DFT results

| formula | case | method | remark | quadrupole coupling C_Q of ²H [MHz] | field-gradient asymmetry η |
|---|---|---|---|---|---|
| reduced-density amorphous InGaZnO4 (ρ = 5.53 g cm⁻³) | H atom (of a hydroxyl; nearest O at 1.010 and 1.62 Å; its O has Ga at 1.89 Å (which has 4 O), In at 2.16 Å (6 O)) at interstitial H (charge -1; as a hydroxyl; nearest metals Ga at 2.3 Å, Zn at 2.6 Å, In at 2.8 Å, In at 2.8 Å and Zn at 2.9 Å) | r2SCAN | such values missed their lab check, which had only other elements; a learned potential made the glass; it may ionize in a larger cell; metals trap two of the electrons, and in HSE06 such forms are almost never as stable as charge +1; includes a lasting rearrangement of the glass | 0.170 | 0.12 |